scalar-relativistic r2SCAN run on neutral Sc atom interacting with a neutral Sb atom in vacuum, lowest electronic state identified finished: HOMO level at 0.25 Å separation = -2.84 eV, HOMO level at 0.3 Å separation = -4.57 eV, HOMO level at 0.35 Å separation = -4.61 eV, HOMO level at 0.4 Å separation = -4.55 eV, HOMO level at 0.45 Å separation = -4.43 eV, HOMO level at 0.5 Å separation = -3.72 eV
scalar-relativistic r2SCAN run on neutral Ge atom interacting with a neutral Kr atom in vacuum, lowest electronic state identified finished: HOMO level at 1.2 Å separation = -3.32 eV, HOMO level at 1.3 Å separation = -3.39 eV, HOMO level at 1.4 Å separation = -3.46 eV, HOMO level at 1.5 Å separation = -3.53 eV, HOMO level at 1.6 Å separation = -3.61 eV, HOMO level at 1.8 Å separation = -3.76 eV
scalar-relativistic r2SCAN run on an isolated pair of neutral Nb and Cd atoms, lowest electronic state found finished: HOMO level at 2.2 Å separation = -3.53 eV, HOMO level at 2.4 Å separation = -3.49 eV, HOMO level at 2.6 Å separation = -3.52 eV, HOMO level at 2.8 Å separation = -3.84 eV
scalar-relativistic r2SCAN run on neutral I atom interacting with a neutral Hf atom in vacuum, lowest electronic state identified finished: HOMO level at 1.5 Å separation = -3.71 eV, HOMO level at 1.6 Å separation = -3.25 eV, HOMO level at 1.8 Å separation = -3.34 eV, HOMO level at 2 Å separation = -3.42 eV, HOMO level at 2.2 Å separation = -3.71 eV, HOMO level at 2.4 Å separation = -4.06 eV
scalar-relativistic r2SCAN run on neutral Kr atom interacting with a neutral Bi atom in vacuum, lowest electronic state identified finished: HOMO level at 3.75 Å separation = -5.39 eV
scalar-relativistic r2SCAN run on neutral S atom interacting with a neutral Cl atom in vacuum, lowest electronic state identified finished: HOMO level at 0.15 Å separation = -3.78 eV, HOMO level at 0.2 Å separation = -2.49 eV, HOMO level at 0.25 Å separation = -2.31 eV, HOMO level at 0.3 Å separation = -2.22 eV, HOMO level at 0.35 Å separation = -7.07 eV, HOMO level at 0.4 Å separation = -7.98 eV
scalar-relativistic r2SCAN run on neutral Tc atom interacting with a neutral Sn atom in vacuum, lowest electronic state identified finished: HOMO level at 1.4 Å separation = -3.90 eV, HOMO level at 1.5 Å separation = -3.88 eV, HOMO level at 1.6 Å separation = -4.11 eV, HOMO level at 1.8 Å separation = -3.96 eV, HOMO level at 2 Å separation = -4.38 eV, HOMO level at 2.2 Å separation = -4.64 eV
scalar-relativistic r2SCAN run on neutral Mn atom interacting with a neutral Ga atom in vacuum, lowest electronic state identified finished: HOMO level at 2 Å separation = -4.07 eV, HOMO level at 2.2 Å separation = -4.15 eV